Calculated properties

Calculations on the reaction Se-Se + H2 → Se-H + H-Se of one molecule with one Se-Se bond in amorphous As2Se3 (at one 2.36 Å bond picked as typical, with the attacked Se bonded to 1 Se and 1 As, and the leaving Se to 1 Se and 1 As at an angle of 97° to the bond) with r2SCAN on r2SCAN+rVV10 geometries (remark: not checked against measurements; a learned potential made the glass) yield an energy of the pre-reaction complex relative to the gas-phase molecule and the bare glass of 0.63 eV. Calculations on the magnesium–germanium complex (Mg_Ga–Ge_Ga) in β-Ga2O3 in #12 (charge +1, spin 1/2, on the Ga site with 4 O at a mean 1.84 Å and the Ga site with 6 O at a mean 2.00 Å, about C1 symmetry, nucleus: Ga with 4 O at 1.82 to 1.91 Å, 3.25 Å from the atom with the most spin) with DD-PBE0 on HSE06 geometries (remark: the isotropic part lacks core polarization) yield an isotropic hyperfine parameter a(⁶⁹Ga) of -38.3 MHz and a b(⁶⁹Ga) (axial hf term, A∥ = a + 2b) of 0.56 MHz. With DFT-LDA, we obtain for polar orthorhombic (Pca21) Hf0.5Zr0.5O2 with Sr on 3.12% of the cation sites and compensating vacancies on 1.56% of the O sites (on a (111) polar-phase template at +3% epitaxial strain, in its own energetically favored orientation, one Zr16Hf15SrO63 quasirandom configuration) (remark: not checked against measurements) a calculated band gap (counting any defect levels) of 3.6 eV. Calculations on the removal of one surface atom as AuCl3(g) on Cl-covered Au(111) at a coverage of 20.6 Cl atoms/nm², starting from the clean surface (0.87 nm² supercell) with RPBE//r2SCAN+rVV10 (remark: not checked against measurements; a lower structure may exist; a rebuilt layer, which a real surface needn't reach; an upper bound) yield a removal energy of the most easily removed site found, with surface species providing any ligands of -0.95 eV. Calculations on the reaction Zn(C2H5)2* → Zn(C2H5)* + C2H5* on Pt(111) with RPBE//rev-vdW-DF2 (remark: this method puts whole depositions too far uphill) yield a reaction energy relative to isolated adsorbed species, without coadsorbate interactions of -1.36 eV. With r2SCAN + Kubo-Greenwood on PBEsol geometries, we obtain for randomly distributed Sb_Si substitutional defects in TiSi2 in #70 (c = 2.9/100 per lattice site, or 4% relative to Si sites only, static ions, directional average) (remark: the extrapolation to zero broadening is over 20% unsure; may be somewhat high, as the method gives the perfect crystal a resistivity too) a residual electrical resistivity of 4.6 uOhm cm and a concentration-normalised residual resistivity of the defects of 1.6 μΩ cm per % of sites. With rev-vdW-DF2, we obtain for the reaction CoCp(CO)2* → CoCp(CO)* + CO* on Si-terminated CoSi2(111) precovered with 2.0 (Cp) per nm² (supercell area of 1.49 nm²) (remark: the layer rearranges into a higher form than its reference, and a lower one may exist; the search may have missed a lower arrangement of the layer) a breaking Co-C bond distance at the TS of 3.06 Å, a ν_imag of the transition state (magnitude, slab frozen) of 42 cm^-1, a net Bader charge of the adsorbate at the transition state of -0.58 e and a ZPE correction to E_a,fwd of -0.03 eV. Calculations on an O atom (bonded to 2 Ga and 1 Zn; 3.27 Å from the defect) at interstitial H (charge -1; as H on metal; nearest metals Zn at 1.6 Å, Zn at 1.7 Å, Zn at 2.8 Å, Ga at 3.0 Å and Zn at 3.1 Å) in amorphous Ga-Zn oxide (Ga:Zn = 2:1) with LAK on r2SCAN geometries (remark: such values missed their lab check; a learned potential made the glass; usually not the lowest form at this charge) yield a nuclear quadrupole coupling constant C_Q of ¹⁷O of 4.71 MHz. Calculations on the surface reaction Al(CH3)2Cl(ads) → Al(CH3)Cl(ads) + CH3(ads) on Al/Ni-terminated NiAl(110) with preadsorbed Ni at a coverage of 22.4 nm⁻² (supercell area of 0.94 nm²) with harmonic transition-state theory on RPBE//rev-vdW-DF2 (remark: the surface itself rearranges; may be too fast, as any rise to the separated fragments isn't counted) yield a log10 of the reactive sticking coefficient at 300 °C of 0.0. With PBEsol ΔSCF on r2SCAN+rVV10 geometries, we obtain for a surface Cu atom (bonded to 9 Cu, and to Zr of the adsorbate; 0.1 Å above the adsorbate-free surface's top heavy atom) beside intact adsorbed Zr(NMe2)4 on clean Cu(111) surface (θ = 0.67 nm⁻²) (remark: its lab check passed, but had no case like this) an E_B(Cu 2p3/2) (E_F = 0, calibrated to one experimental line) of 932.62 eV and a Cu 2p3/2 BE shift from the substrate signal of -0.20 eV. With r2SCAN meta-GGA, we obtain for In substituting for B at the B core of a 30° Shockley partial in BAs in #216 (Burgers vector 1/6⟨112⟩, line along ⟨110⟩, glide plane (111), core structure: glide set, with its core atoms paired along the line, one defect per 13.5 Å of line) a shortest bond length of In at the dislocation core in the 0 charge state of 2.44 Å, a Löwdin charge on In at the dislocation core in charge state 0 of 0.18 e, a separation between the most favourable binding site and the centre of the dislocation core in charge state 0 of 2.9 Å and an excess Voronoi volume of its most stable site in the clean dislocation core, for charge state 0 of 6.6 %. Calculations on an antiparallel bilayer of GaS sliding from AbbA BaaB to AbbA CbbC stacking (sites labeled bottom to top, uppercase for anions and lowercase for cations) with rev-vdW-DF2 (remark: not checked against measurements; this method probably binds layers somewhat too strongly) yield an interlayer binding energy (in AbbA CbbC stacking) of 15.73 meV/Å², an interlayer sliding barrier from the AbbA CbbC stacking of 13.21 meV per unit cell, a sliding barrier per area (out of AbbA CbbC stacking) of 1.177 meV/Å² and a sliding barrier height leaving AbbA BaaB stacking of 12.60 meV per unit cell. With r2SCAN meta-GGA, we obtain for an O atom (bonded to 3 Ga; to 2 Ga and 1 Zn without the defect; 1.63 Å from the defect) at an O vacancy (charge +2; the missing O was bonded to 3 Ga; nearest metals Ga at 1.9 Å, Ga at 2.2 Å, Ga at 2.3 Å, Ga at 3.0 Å and Ga at 3.5 Å) in non-crystalline Ga-Zn oxide of metal composition Ga:Zn = 5:1 (remark: such values missed their lab check; a learned potential made the glass) a nuclear quadrupole coupling constant C_Q of ¹⁷O of 5.42 MHz and an EFG asymmetry parameter η of 0.35. Calculations on a Zn atom (bonded to 5 O at 2.00 to 2.11 Å) in non-crystalline Ga-Zn oxide of metal composition Ga:Zn = 1:5 (sample 3, generated by quenching, no defect introduced) with HSE06 on r2SCAN geometries (remark: such values missed their lab check; a learned potential made the glass) yield a ⁶⁷Zn C_Q of 10.7 MHz. With DD-r2SCAN, we obtain for a copper dopant on a silicon site (Cu_Si) in sinoite (Si2N2O) (spin magnetic moments of 3 and 2 μB in charge states 0 and -1, respectively) (remark: a real capture probably passes through an excited state; such barriers missed their lab check, and real ones can be far lower) a hole capture barrier from Marcus theory (initial charge state -1) of 0.25 eV. Calculations on an O atom (bonded to 2 In and 2 Zn; 3.80 Å from the defect) at interstitial H (charge -1; as a hydroxyl; nearest metals Zn at 2.4 Å, Zn at 2.4 Å, Zn at 2.7 Å, Zn at 2.7 Å and Zn at 3.0 Å) in non-crystalline In-Zn oxide of metal composition In:Zn = 1:5 with LAK on r2SCAN geometries (remark: such values missed their lab check; a learned potential made the glass; it may ionize in a larger cell; metals trap two of the electrons, and in HSE06 such forms are almost never as stable as charge +1; includes a lasting rearrangement of the glass) yield a nuclear quadrupole coupling constant C_Q of ¹⁷O of -2.23 MHz. With harmonic transition-state theory on rev-vdW-DF2, we obtain for RuCl2(CO)3* dissociation to RuCl2(CO)2* + CO* on CO-precovered Ru(0001) (7.9 CO nm⁻²) (supercell area of 1.02 nm²) (remark: this method missed its lab check on clean surfaces' barriers; may be too fast, as any rise to the separated fragments isn't counted) a log10 of the forward rate constant in s⁻¹ at 200 °C of 8.6, a log10 of the forward rate constant in s⁻¹ at 300 °C of 9.3, a log10 of the forward rate constant in s⁻¹ at 400 °C of 9.8 and a log10 of the reactive uptake coefficient at 300 °C, excluding site blocking by the layer of 0.0. With RPBE, we obtain for C substituting for Si at the coincidence interface of tetragonal MoSi2(110) with N-terminated WC-type TaN(0001) (one solute atom per 0.71 nm², matched at 4:9 surface cells, rotated by 0.1°, TaN strained by 2.8% and 2.5%) (remark: the same calculation in r2SCAN missed its lab check; an idealized interface, with no sites tried inside the TaN; the fracture surfaces are metastable) a free-surface minus interface segregation energy per solute atom (Rice-Wang, negative = embrittling), with the solute on the MoSi2 fracture surface of -1.72 eV. Calculations on an ordered monolayer of the amine C12H27N (R-NH2 → RNH2*, R = dodecyl) on tetragonal W2N of β-Mo2N type, bare (001) surface with BEEF-vdW on rev-vdW-DF2 geometries (remark: not checked against measurements; the uncoated surface has a lower, rebuilt form; a small difference, which magnifies errors) yield a ΔE_rxn per additional molecule for a coverage change from 3.64 to 5.46 nm⁻² (exothermic if negative) of -1.0 eV. Calculations on one Kr atom in organosilicate glass (SiCOH) with one methyl group to each Si (modelled as Si22C22O33H66) (at one cell's lowest site, centred 2.84 Å from the nearest atom of the undisturbed glass, closest contact Kr to H 2.95 Å) with r2SCAN on r2SCAN+rVV10 geometries (remark: not checked against measurements; the glass is a bond-switching model) yield a gas insertion energy E_ins (w.r.t. the free gas, negative for binding) of -0.04 eV. Calculations on the thermal (non-plasma) ALD of Ni on Ni(111), a NiCp2 half-cycle followed by an O2 half-cycle (doses: 10 Pa for 2 s then 100 Pa for 10 s, with 5 s purges) with a mean-field microkinetic model on r2SCAN+rVV10//rev-vdW-DF2 (worse than guessing on published processes) (remark: this model missed its lab check; the growth of metal is probably false, as such processes give oxides; the model has no sink for the precursor's carbon, so any that stays limits growth; no sign that the precursor is stable; saturation is unsure, as dense layers rebuild the surface) yield a high-temperature end of the ALD window for a scan from 50 to 400 °C of 400 °C. With HSE06 hybrid DFT, we obtain for La on Zr's site next to interstitial H in HfZrO4 in Pc (an ordered alloy, in its lowest form at each charge) (remark: not checked against measurements) a formation energy relative to the unstrained crystal at -1.5% hydrostatic volume strain, defect charge 0 of 297 meV, a formation energy relative to the unstrained crystal at +1.5% hydrostatic volume strain, defect charge 0 of -288 meV, a formation energy at -2% (001) biaxial strain relative to the unstrained crystal, q = 0 of 567 meV, a formation energy at +2% (001) biaxial strain relative to the unstrained crystal, q = 0 of -512 meV, a change in defect formation energy at -1% strain under uniaxial stress along [100], charge state 0 of 84 meV and a change in defect formation energy at +1% strain under uniaxial stress along [100], charge state 0 of -78 meV. Calculations on a Ga atom (bonded to 4 O; 2.95 Å from the defect) at an O vacancy with one H 2.2 Å away (charge -1; as H on metal; the missing O was bonded to 2 In and 1 Zn; the metals nearest to the vacant site are In at 1.6 Å, Zn at 1.7 Å, In at 2.4 Å, Ga at 3.3 Å and In at 3.5 Å) in amorphous phase of In-Ga-Zn-O with 3:1:1 cation stoichiometry with HSE06 on r2SCAN geometries (remark: such values missed their lab check; a learned potential made the glass; it may ionize in a larger cell; metals trap two of the electrons, and in HSE06 such forms are almost never as stable as charge +1) yield a ⁷¹Ga QCC (C_Q) of 26.3 MHz. With r2SCAN meta-GGA, we obtain for Cu substituting for Si at the coincidence interface of tetragonal WSi2(110) with N-terminated TiN(111) (substituting on the most compressed Si site, one solute atom per 0.71 nm², matched at 4:9 surface cells, rotated by 0.2°, TiN strained by 1.2% and 0.4%) (remark: not checked against measurements; an idealized interface, with no sites tried inside the TiN) a segregation energy from substitutional solution in the WSi2 bulk (negative when the solute is bound) of 0.40 eV. With HSE06 on r2SCAN geometries, we obtain for the recoil ejection of H from the surface of β-Si3N4(0001) carrying 6.0 nm⁻² F and 6.0 nm⁻² NH (kick 50° from the outward normal at a random open azimuth to the H atom, which has 1 H-N bond to the surface and lies 0.45 Å below the highest atom, 1.50 nm² cell at 0 K) (remark: not checked against measurements) an unrelaxed binding energy of H (cost of removal as a neutral atom, all atoms fixed) of 5.13 eV. Calculations on an ordered monolayer of the alcohol C18H38O (R-OH → RO* + ½ H2, R = octadecyl) on bare Ir(111) surface (molecular coverage 3.93 nm⁻², 1 per periodic cell) with optB88-vdW on rev-vdW-DF2 geometries (remark: not checked against measurements; noisy by about 0.05 eV) yield a substrate work function before coating of 5.77 eV. With optB88-vdW//rev-vdW-DF2, we obtain for the dissociation of adsorbed CHNH into adsorbed CNH and H on the Al/Ru-terminated RuAl(110) surface (remark: not checked against measurements) a reaction energy relative to isolated adsorbed species, without coadsorbate interactions of 0.09 eV. With r2SCAN with half a core hole, we obtain for an O atom (of a hydroxyl; neighbours In at 2.19 Å (which has 6 O), In at 2.23 Å (5 O), In at 2.23 Å (5 O); H at 0.986 Å; 0.99 Å from the defect) at interstitial H (charge +1; as a hydroxyl; nearest metals Zn at 2.3 Å, In at 2.6 Å, In at 2.7 Å, In at 2.7 Å and In at 2.8 Å) in non-crystalline In-Zn oxide of metal composition In:Zn = 2:1 (broadened by 1 eV, energy scale aligned to the experimental peak of ZnO) (remark: such values missed their lab check; a learned potential made the glass; the structure isn't a minimum in HSE06) an oxygen K-edge XAS onset (0.25 Mb cross-section threshold) of 533.38 eV, a centre of gravity of the oxygen K-edge X-ray absorption spectrum over 528–548 eV of 540.24 eV, an energy of the 1st of 3 peaks in the oxygen K-edge X-ray absorption spectrum of 534.8 eV, an energy of the 2nd of 3 maxima in the oxygen K-edge X-ray absorption spectrum of 540.2 eV and an O K-edge XANES peak position (peak 3 of 3) of 546.7 eV. Calculations on a bismuth dopant on a gallium site (Bi_Ga) in ordered Ga0.25Al0.75P in #215 (ordered alloy, at the chemical-potential limit that minimizes the defect formation energy, μ_Bi = 0 eV and μ_Ga = -1.05 eV referenced to the elements) with r2SCAN with HSE06 band edges (remark: the defect may not keep this charge in a larger cell; not checked against measurements) yield a defect formation energy at the valence band maximum (q = -1) of 4.40 eV. Calculations on layered hexagonal (held flat) AlN with B on 12.5% of the cation sites and Gd on 12.5% of the cation sites (stress-free, one quasi-random Al36B6Gd6N48 cell) with r2SCAN meta-GGA (remark: not checked against measurements) yield a cell parameter a of 3.382 Å and a c of 4.332 Å. With PBE0-D3(BJ)/SMD//B3LYP-D4, we obtain for the aqueous cleavage of the Si-Si bond of Si(OH)3-SiH2CH3 (a cluster model of carbon-doped silicon) by HF2⁻ (3 further explicit waters, etchant at 1 mol/L, associative path) (remark: this method missed its lab check) a largest free energy barrier at 25 °C measured from the reactants or any preceding minimum of 88.4 kJ/mol and a log10 of the pseudo-first-order Eyring rate constant per bond in s⁻¹ at 25 °C and 1 mol/L etchant of -2.7. Calculations on a cobalt dopant on an yttrium site (Co_Y) in cubic Y2O3 in #206 (spin-1 defect with charge -2, at the yttrium site surrounded by 6 oxygen atoms at an average of 2.28 Å, symmetry close to C1) with r2SCAN on HSE06 geometries yield a combined contribution of all cobalt atoms to the net spin magnetisation of 2.04 electrons, a combined contribution of all oxygen atoms to the net spin magnetisation of 0.03 electrons and a combined contribution of all yttrium atoms to the net spin magnetisation of -0.08 electrons.